Simulation summary

At the r²SCAN+rVV10//rev-vdW-DF2 level, CHCCHCHCHC* → CHCCH* + CHCHC* over the Si-terminated (011) facet of IrSi (b < a < c) (remark: the same calculation in rev-vdW-DF2 missed its lab check) shows an activation barrier from the adsorbed reactant of 1.60 eV.
At the transition-state theory on r²SCAN+rVV10 level, butanethiol adsorbed on a-SiO2 with 4.1 F/nm² (1.45 nm² cell) (remark: not checked against measurements; one patch of a glass that a learned potential made; the slab has a lower form) shows a Arrhenius activation energy of molecular desorption (250 °C) of 0.54 eV, a log10 of the prefactor of molecular desorption in s⁻¹ (250 °C) of 17.0, a log10 of the rate constant of molecular desorption in s⁻¹ (150 °C) of 10.6, a log10 of the rate constant of molecular desorption in s⁻¹ (250 °C) of 11.8 and a log10 of the rate constant of molecular desorption in s⁻¹ (350 °C) of 12.7.
According to r2SCAN, an In atom (bonded to 5 O; 3.66 Å from the defect) at an O vacancy holding two H (charge 0; as two H on metals; the missing O was bonded to 2 In and 2 Zn; nearest metals In at 2.0 Å, Zn at 2.2 Å, In at 2.3 Å, Zn at 2.5 Å and Zn at 3.5 Å) in amorphous InGaZnO4 of low density (5.53 g/cm³) (remark: not checked against measurements; a learned potential made the glass; with the core hole its sign may differ) has an initial-state In 1s binding-energy shift (relative to its element's mean in the defect-free film) of 0.49 eV and an initial-state In 1s binding-energy shift (relative to the same atom without the defect) of -0.29 eV.
According to rev-vdW-DF2//r²SCAN+rVV10, the reaction [C4H12NSi]* + Ru(tmm)(CO)3 → [C4H12NSi]Ru(tmm)(CO)2* + CO (Ru(tmm)(CO)3 = tricarbonyl(trimethylenemethane)ruthenium) at a full inhibitor layer of bis(dimethylamino)dimethylsilane (bound by SiMe2(NMe2)2 + H* → SiC4H12N* + C2H7N; 2.0 per nm²) on OH/NH-covered β-Si3N4(0001), with 6.0 OH nm⁻² and 6.0 NH nm⁻² (1.50 nm² cell) (remark: not checked against measurements; an unconfirmed saddle; the slab has a lower form) has a transition-state energy (relative to the separated reactants) of 1.52 eV and an activation barrier (from the adsorbed state) of 1.87 eV.
At the r²SCAN+rVV10 level, multilayer WSe2 (layers: 5, stacking: AbA BcB AbA BaB AbA) (sites lettered from the bottom, anions in capitals) (remark: not checked against measurements) shows a mean electrostatic potential at layer 2's atoms minus layer 1's (from the bottom) of -38.7 mV, an electron transfer upward from layer 1 to layer 2 of 1.35 ×10¹² cm⁻², a mean electrostatic potential at layer 3's atoms minus layer 2's (from the bottom) of 46.8 mV, an electron transfer upward from layer 2 to layer 3 of -1.46 ×10¹² cm⁻², a mean electrostatic potential at layer 4's atoms minus layer 3's (from the bottom) of 0.2 mV and an electron transfer upward from layer 3 to layer 4 of 0.02 ×10¹² cm⁻².
At the ωB97M-V//ωB97X-D3(BJ) level, the gas-phase dissociation SnF2I⁺ → SnFI⁺ + F (remark: not checked against measurements) shows a dissociation energy at 0 K of 3.12 eV.
According to RPBE on r²SCAN+rVV10 geometries, a lone Cr atom on free-standing graphene with a divacancy edge-decorated by one H per rim atom (4 rim atoms) (remark: the same calculation in r2SCAN+rVV10 missed its lab check; a lower state that displaces an atom of the sheet isn't counted) has a binding energy (at its deepest site, against the free atom, positive if bound) of 0.49 eV and an energy relative to an adatom on the pristine sheet (at its deepest site) of -0.54 eV.
At the r2SCAN level, substitutional arsenic on the oxygen site (As_O) in ferroelectric orthorhombic ZrO2 (on the 4a site with 3 Zr + 1 O neighbours at a mean 2.23 Å) shows a distance from the As atom to its nearest neighbour, Zr (charge 0) of 2.43 Å, a displacement of the As atom from the lattice site (charge 0) of 0.52 Å, a distance from the As atom to its nearest neighbour, Zr (charge -1) of 2.43 Å and a displacement of the As atom from the lattice site (charge -1) of 0.64 Å.
According to ωB97M-V/SMD//B3LYP-D4, the second transition state in the aqueous cleavage of the Si-O bond of Si(C3H7)(OH)2-OSiH3 (a cluster model of a low-k film or a silane's monolayer) by acid hydrolysis with H3O⁺ (3 further explicit waters, etchant at 1 mol/L, associative path; at this point: Si-O breaks and H transfer) has a Si-O Wiberg bond order (bond to the leaving group) of 0.27, an intrinsic atomic orbital charge on the central Si of 1.79 e and an intrinsic atomic orbital charge on the leaving O of -0.85 e.
According to HSE06, beryllium hopping between interstitial positions in monoclinic HfZrO4 [Pc, no. 7] (an ordered alloy, path: the lowest for long-range travel along one line, charge +2) (remark: a rival form or path lies close; not checked against measurements) has a lowest principal value of the saddle's elastic dipole less the ground state's orientation average (positive if it expands the crystal) of -4.6 eV, a middle principal value of the saddle's elastic dipole less the ground state's orientation average (positive if it expands the crystal) of -0.4 eV and a highest principal value of the saddle's elastic dipole less the ground state's orientation average (positive if it expands the crystal) of 4.6 eV.
At the HSE06 level, Rh on Hf's site in monoclinic HfO2 [P21/c] (in its lowest form at each charge) (remark: not checked against measurements) shows a relaxation volume (charge 0) of -1.9 Å³.
At the ωB97M-V//PBE0-D3(BJ) level, the gas-phase reaction Zr(NEt2)(OMe)3 → Zr(NEt2)(OMe)2 + OMe (remark: not checked against measurements) shows a bond dissociation enthalpy at 298 K of 466.4 kJ/mol, a Gibbs energy of reaction at 298 K and 1 bar of 414 kJ/mol, a Gibbs energy of reaction at 500 K and 1 bar of 376 kJ/mol and a Gibbs energy of reaction at 700 K and 1 bar of 337 kJ/mol.
At the r²SCAN+rVV10 level, tricarbonyl(cycloheptatriene)molybdenum adsorbed on a-Al2O3 slab with 7.2 surface OH per nm² (1.11 nm² cell) (remark: not checked against measurements; one patch of a glass that a learned potential made; the slab has a lower form) shows a molecular adsorption energy (negative if bound) of -1.17 eV.
At the HISS level, a germanium vacancy (v_Ge) in Ge-I (net spin 1 μB at charge -1 and 2 μB at charge -2, in a metastable form at charge -1) (remark: the spin is unsure; this method missed its lab check) shows a transition level above valence band (-1/-2) of 0.59 eV and a transition level below conduction band (-1/-2) of 0.48 eV.
At the r2SCAN level, cleavage on the (100) plane of TiSi2 [Fddd] (C54 structure, axes b < a < c, cut between atomic planes 0.62 Å apart, with Si outermost on both sides) (remark: r2SCAN probably overstates the clean faces' magnetism) shows a rigid separation energy (at a rigid opening of 1.05 Å) of 2.233 J/m², a rigid separation energy (at a rigid opening of 1.4 Å) of 2.966 J/m², a rigid separation energy (at a rigid opening of 1.9 Å) of 3.607 J/m², a rigid separation energy (at a rigid opening of 2.6 Å) of 3.938 J/m², a rigid separation energy (at a rigid opening of 3.6 Å) of 4.081 J/m² and a rigid separation energy (rigidly separated, far apart) of 4.146 J/m².
According to ωB97M-V/SMD//B3LYP-D4 with no outer waters, [SnCl(H2O)5]³⁺ in aqueous solution (octahedral, singlet) has a Wiberg bond order from Sn to Cl of 0.87, a lowest Wiberg bond order from Sn to water of 0.40 and a highest Wiberg bond order from Sn to water of 0.41.
At the rev-vdW-DF2 level, the band of the bend of SiH bonded to three Si (8 modes per cell) at the reacting site before the step Si-H* + MoO2Cl2 → Si-MoO2Cl* + HCl on H/Si(111) at 1 ML coverage (one H atop each surface Si) (1.2 nm² cell) (remark: not checked against measurements) shows an infrared intensity (per cell, field normal to the surface) of 0.0 km/mol.
At the r2SCAN level, a nitrogen–nitrogen defect pair (N_O–N_O) in sinoite (Si2N2O) (charge 0, atom: N with 1 N at 1.57 Å and 2 Si at 1.75 to 1.76 Å, part of the defect) shows a Bader charge of N (ground state) of -1.55 e and a change in the Bader charge of N (from the perfect crystal) of 0.76 e.
According to r²SCAN-D4//ωB97X-D3(BJ), the gas-phase dissociative electron attachment e⁻ + SiMe2(SH) → SiMe(SH)⁻ + CH3 (remark: not checked against measurements) has a thermochemical threshold energy at 0 K of 1.57 eV.
According to r²SCAN+rVV10, tetragonal (P42/nmc) Hf0.5Zr0.5O2 with Pb on 6.25% of the cation sites and compensating vacancies on 3.12% of the O sites (stress-free, one quasi-random Hf15Zr15Pb2O62 cell) (remark: the tetragonal cell is distorted, and is tetragonal only on average) has a density of 8.336 g/cm³ and an effective polar phonon frequency of 269 cm-1.
According to r²SCAN molecular dynamics, one impact of a neutral 8 eV He atom on adsorbate-free W(100) (incident along the normal, on a line that passes 0.46 Å from W at the top and 1.80 Å from W 1.5 Å below the top, slab at 0 K, depths below the host's highest atom, negative above it) (remark: one trajectory, not a mean) has a kinetic energy of the projectile (at 20.2 fs) of 6.92 eV, a kinetic energy of the projectile (at 23.7 fs) of 7.23 eV, a kinetic energy of the projectile (at 27.2 fs) of 7.41 eV and a kinetic energy of the projectile (at 30.6 fs) of 7.48 eV.
According to harmonic transition-state theory on optB88-vdW//rev-vdW-DF2, W(OH)F4* → WOF4* + H* on the Si-terminated tetragonal WSi2(112) surface (remark: the same calculation in rev-vdW-DF2 missed its lab check on barriers; a lower minimum than the products' lies just after the saddle) has a log10 of the backward rate constant in s⁻¹ (300 °C, per site at unit coverages) of 1.2.
According to r²SCAN ΔSCF on r²SCAN+rVV10 geometries, a C atom (bonded to H, 2 C and Ru; one of 4 alike) of intact adsorbed (benzene)(1,3-cyclohexadiene)ruthenium on pristine RuAl(110) (coverage 1.00 per nm²) (remark: its lab check passed, but had no case like this; partly dissociated, with a bond stretched by over 18%; at best metastable, as a reacted form is lower) has a core-level C 1s binding energy (from the Fermi level, calibrated to one measured line) of 284.35 eV.
At the rev-vdW-DF2 on r²SCAN+rVV10 geometries level, the reaction Si-N + HF → Si-F + H-N of one molecule with one Si-N bond in hydrogenated a-SiCN containing 21 atom % H (Si46N32C26H28 supercell) (at one 1.79 Å bond picked as typical, with the attacked Si bonded to 3 N and 1 C, and the leaving N to 3 Si at angles of 116° and 120° to the bond) (remark: the same calculation in r2SCAN+rVV10 missed its lab check on reaction energies; the glass is a bond-switching model; this glass's gap and easiest reactions may be those of defects; the attacked bond doesn't fully break) shows a reaction energy (from the free gas and the empty glass, negative if favourable) of -0.13 eV.
According to B3LYP-D4/C-PCM with no outer waters, [Ag(NH2OH)(H2O)3]+ in aqueous media (roughly seesaw, singlet, ligand bound by 1 amine N, protonated at O on N; ligand, in any protonation state: hydroxylamine) has a O-H bond length of the most positive H of 0.971 Å, a zero-point energy of 296.0 kJ/mol and a coordination number of Ag of 4.
According to detailed balance with unit sticking on r²SCAN+rVV10//rev-vdW-DF2, CH3C(CH3)NH adsorbed on N/Ti-terminated TiN(100) (remark: the same calculation in rev-vdW-DF2 missed its lab check on binding energies) has a log10 of the desorption rate constant in s⁻¹ (200 °C) of 5.4, a log10 of the desorption rate constant in s⁻¹ (300 °C) of 7.3 and a log10 of the desorption rate constant in s⁻¹ (400 °C) of 8.7.
At the PBEsol level, wurtzite-type Al0.75Sc0.25N with gallium substituted on 8.33% of the cation sites ((0001) film at +1% biaxial strain, one quasi-random Al32Sc12Ga4N48 cell) (remark: the same calculation in HSE06 missed its lab check) shows a calculated band gap (counting any defect levels) of 3.25 eV.
According to PBEsol on HSE06 geometries, substitutional phosphorus on the oxygen site (P_O) in rocksalt MgO (charge +1, spin 1, about D3d symmetry, nucleus: P with 6 Mg at 2.35 Å, part of the defect and with the most spin) has a net spin on the atom (in its Voronoi cell) of 1.044 electrons.
According to r2SCAN, O impurity at the Σ5 (210)[001] symmetric tilt grain boundary in face-centered cubic Cu (one solute atom per 0.86 nm²) (remark: this method missed its lab check) has a segregation energy from an interstitial site in bulk Cu (negative if bound) (most stable site) of -1.14 eV.
At the optB88-vdW//rev-vdW-DF2 level, the reaction RhCp(CO)2* → RhCp(CO)* + CO* on Si-terminated MnP-type RhSi(011) (axes b < a < c) (remark: this method puts whole depositions too far uphill) shows a reaction energy (each species adsorbed separately) of -0.59 eV.
At the PBE0-D3(BJ) on r²SCAN+rVV10 geometries level, the reaction Si-O + HF → Si-F + H-O of one molecule with one Si-O bond in organosilicate glass (SiCOH) with one methyl group to three Si (modelled as Si30C10O55H30) (at one 1.63 Å bond picked for a low transition state, with the attacked Si bonded to 4 O, and the leaving O to 2 Si at an angle of 127° to the bond) (remark: barely checked against measurements; the glass is a bond-switching model; probably about 0.2 eV too low, to judge by coupled cluster on molecules) shows a transition-state energy (relative to the free gas and the empty glass) of 0.74 eV and an activation barrier (from the molecule's lowest state beside the bond) of 1.24 eV.
According to ωB97X-D3(BJ), gaseous ZrCpCl2 (name: dichloro(cyclopentadienyl)zirconium) has a zero-point energy of 2.375 eV.